First-principles data

## InGaZnO4 (amorphous, low density, 5.53 g/cm³), O atom (neighbours Ga at 1.90 Å (which has 5 O), In at 2.06 Å (5 O), In at 2.18 Å (6 O)), pristine, quenched model 6, 1 eV broadening, energies calibrated against the measured ZnO peak
r²SCAN with a full core hole results
remark: such values missed their lab check; a learned potential made the glass
rising-edge energy at 0.25 Mb in the O K-edge absorption spectrum: 531.20 eV
O K-edge XAS centroid (528–548 eV): 538.41 eV
X-ray absorption peak energy E_p (O K edge, 1st of 4 peaks): 532.2 eV
energy position of oxygen K-edge XANES peak 2 of 4: 534.4 eV
photon energy at the 3rd of 4 O K-edge absorption maxima: 537.9 eV
O K-edge XANES peak energy (peak 4 of 4): 543.4 eV